Relaxed structures from a DFT study of the reaction Rh(C2H4)2(Cp)* → Rh(C2H4)(Cp)* + C2H4* on Rh(211) precovered with 7.9 NH per nm²

They can include metastable forms and reference structures, such as a clean host or a free molecule. Learned potentials proposed many of the starting structures, and made any amorphous part.

A slab (H14N14Rh120), relaxed in rev-vdW-DF2 with the first 60 atoms held:
148
Lattice="13.4753 0 0 -2.6951 13.2031 0 0 0 27.5" pbc="T T F"
Rh 6.738 0 6
Rh -0.27 1.32 6
Rh 6.199 2.641 6
Rh -0.808 3.961 6
Rh 5.66 5.281 6
Rh -1.347 6.601 6
Rh 5.121 7.922 6
Rh -1.887 9.242 6
Rh 4.582 10.562 6
Rh -2.426 11.883 6
Rh 2.156 0.44 6.778
Rh 8.624 1.76 6.778
Rh 1.617 3.081 6.778
Rh 8.085 4.401 6.778
Rh 1.078 5.721 6.778
Rh 7.546 7.042 6.778
Rh 0.539 8.362 6.778
Rh 7.007 9.682 6.778
Rh 0 11.002 6.778
Rh 6.468 12.323 6.778
Rh 11.05 0.88 7.556
Rh 4.043 2.2 7.556
Rh 10.511 3.521 7.556
Rh 3.504 4.841 7.556
Rh 9.972 6.161 7.556
Rh 2.965 7.482 7.556
Rh 9.433 8.802 7.556
Rh 2.426 10.122 7.556
Rh 8.894 11.443 7.556
Rh 1.887 12.763 7.556
Rh 0 0 8.334
Rh 6.468 1.32 8.334
Rh -0.539 2.641 8.334
Rh 5.929 3.961 8.334
Rh -1.078 5.281 8.334
Rh 5.39 6.601 8.334
Rh -1.617 7.922 8.334
Rh 4.851 9.242 8.334
Rh -2.156 10.562 8.334
Rh 4.312 11.883 8.334
Rh 8.894 0.44 9.112
Rh 1.887 1.76 9.112
Rh 8.355 3.081 9.112
Rh 1.347 4.401 9.112
Rh 7.816 5.721 9.112
Rh 0.808 7.042 9.112
Rh 7.277 8.362 9.112
Rh 0.27 9.682 9.112
Rh 6.738 11.002 9.112
Rh -0.269 12.323 9.112
Rh 4.312 0.88 9.89
Rh 10.78 2.2 9.89
Rh 3.773 3.521 9.89
Rh 10.241 4.841 9.89
Rh 3.234 6.161 9.89
Rh 9.702 7.482 9.89
Rh 2.695 8.802 9.89
Rh 9.163 10.122 9.89
Rh 2.156 11.443 9.89
Rh 8.624 12.763 9.89
Rh 6.737 0.002 10.628
Rh 6.191 2.647 10.641
Rh 12.657 3.959 10.642
Rh 5.647 5.28 10.622
Rh 4.584 10.559 10.646
Rh 13.188 1.315 10.653
Rh -1.349 6.606 10.667
Rh 5.118 7.915 10.673
Rh -1.878 9.241 10.651
Rh -2.426 11.887 10.652
Rh 2.143 0.444 11.393
Rh 8.595 1.759 11.391
Rh 1.586 3.086 11.417
Rh 8.065 4.415 11.417
Rh 1.06 5.717 11.432
Rh 7.529 7.038 11.418
Rh 0.538 8.357 11.418
Rh 7.01 9.674 11.414
Rh -0.001 10.993 11.404
Rh 6.451 12.291 11.439
Rh 11.018 0.855 12.168
Rh 4.005 2.212 12.181
Rh 10.509 3.521 12.175
Rh 3.456 4.841 12.169
Rh 9.969 6.171 12.187
Rh 2.956 7.478 12.208
Rh 9.412 8.807 12.22
Rh 2.422 10.117 12.2
Rh 8.877 11.43 12.178
Rh 1.858 12.749 12.18
Rh 6.46 1.333 12.986
Rh 12.865 2.619 13.012
Rh 5.973 3.946 13.027
Rh 12.339 5.255 13.015
Rh 5.373 6.55 13.016
Rh 11.794 7.924 13.004
Rh 4.819 9.238 13.014
Rh 11.249 10.557 13
Rh 4.3 11.924 12.989
Rh 10.69 13.182 13.064
Rh 8.823 0.462 13.685
Rh 8.358 3.088 13.7
Rh 7.877 5.711 13.761
Rh 1.929 1.765 13.862
Rh 7.255 8.33 13.864
Rh 6.669 11.029 13.898
Rh -0.22 12.353 13.876
Rh 0.797 7.052 14.015
Rh 0.31 9.723 14.073
Rh 1.33 4.382 14.256
Rh 4.399 0.923 14.439
Rh 10.666 2.161 14.425
Rh 3.89 3.463 14.514
Rh 10.208 4.71 14.535
Rh 2.28 11.618 14.507
Rh 8.529 12.852 14.5
N 5.25 5.118 14.551
Rh 2.827 8.856 14.6
Rh 9.145 10.135 14.579
N -1.191 10.821 14.629
N 1.038 0.213 14.658
N 0.414 2.74 14.679
N -0.19 5.504 14.706
Rh 3.424 6.158 14.74
N -0.698 8.147 14.673
N 5.822 9.419 14.681
Rh 9.793 7.474 14.823
N 7.9 7.043 15.233
H 5.833 5.197 15.395
N 2.1 7.317 15.548
H -1.662 10.704 15.541
N 7.858 11.332 15.513
H 0.673 0.136 15.616
H 0 2.501 15.591
H -0.773 5.566 15.562
H -1.148 8.072 15.598
H 5.422 9.34 15.627
N 1.641 10.122 15.559
N 2.704 4.529 15.699
N 10.585 5.983 15.911
N 10.07 9.087 15.943
H 7.517 6.928 16.183
H 1.766 7.258 16.519
H 1.359 10.122 16.548
H 7.495 11.303 16.475
H 2.515 4.402 16.701
H 10.101 5.783 16.805
H 9.587 9.054 16.859
